DFT-r2SCAN gives an In atom (neighbours O at 2.06, 2.07, 2.12, 2.22, 2.37 and 2.42 Å; nearest metal Zn at 2.96 Å; 4.57 Å from the defect) at an O vacancy (charge +1; the missing O was bonded to 3 In and 1 Ga; nearest metals In at 1.7 Å, Ga at 2.0 Å, In at 2.5 Å, In at 2.5 Å and Zn at 3.3 Å) in amorphous InGaZnO4 with a low mass density of 5.53 g cm⁻³ (remark: not checked against measurements; a learned potential made the glass; this method's Ga and In couplings were 30 to 70% too small in two measured radicals; the isotropic part lacks core polarization; this form is never the stable one in HSE06) an a_iso(¹¹⁵In) of 71.4 MHz, a weakest principal hyperfine coupling to the indium-115 nucleus of 69.8 MHz, a principal hyperfine parameter Aii of ¹¹⁵In (second largest in magnitude) of 70.5 MHz and a ¹¹⁵In A-tensor principal value (largest by absolute value) of 73.8 MHz.

HSE06 on r2SCAN geometries gives an In atom (neighbours O at 2.04, 2.14, 2.15, 2.33 and 2.38 Å; nearest metal Ga at 3.22 Å; 4.68 Å from the defect) at interstitial H (charge 0; as H on metal; nearest metals In at 1.9 Å, Ga at 2.5 Å, In at 3.0 Å, Zn at 3.2 Å and In at 3.3 Å) in amorphous InGaZnO_x (In/Ga/Zn molar ratio 2/1/1) (remark: a learned potential made the glass; the structure isn't a minimum in HSE06; this method's Ga and In couplings were 30 to 70% too small in two measured radicals; the isotropic part lacks core polarization; this form is never the stable one in HSE06) an a_iso(¹¹⁵In) of -73.6 MHz, a weakest principal hyperfine coupling to the indium-115 nucleus of -71.8 MHz, a principal hyperfine parameter Aii of ¹¹⁵In (second largest in magnitude) of -74.2 MHz and a ¹¹⁵In A-tensor principal value (largest by absolute value) of -74.7 MHz.

DFT-r2SCAN predicts that an In atom (neighbours O at 2.04, 2.11, 2.11, 2.18 and 2.20 Å; nearest metal Zn at 2.97 Å; 4.32 Å from the defect) at an O vacancy (charge +1; the missing O was bonded to 1 In, 1 Ga and 2 Zn; nearest metals Ga at 1.6 Å, Zn at 1.9 Å, Zn at 2.3 Å, In at 2.7 Å and Ga at 3.5 Å) in amorphous InGaZnO_x (In/Ga/Zn molar ratio 1/3/2) (remark: not checked against measurements; a learned potential made the glass; this method's Ga and In couplings were 30 to 70% too small in two measured radicals; the isotropic part lacks core polarization; this form is never the stable one in HSE06) has an a_iso(¹¹⁵In) of 66.1 MHz, a weakest principal hyperfine coupling to the indium-115 nucleus of 62.7 MHz, a principal hyperfine parameter Aii of ¹¹⁵In (second largest in magnitude) of 63.7 MHz and a ¹¹⁵In A-tensor principal value (largest by absolute value) of 72.0 MHz.